Sc2Rh3Ge5 (Cmc21), (010) facet; r2SCAN; γ_surf: 1.09 J/m^2
VZn (P4/mmm), (110) facet; r2SCAN; γ_surf: 1.84 J/m^2
Au2S (aurous sulfide) (Pn-3m), (110) facet; r2SCAN (remark: may be polar); γ_surf: 0.83 J/m^2
Ca3Nb2O8 (R-3m), (11-20) surface; r2SCAN; γ_surf: 0.76 J/m^2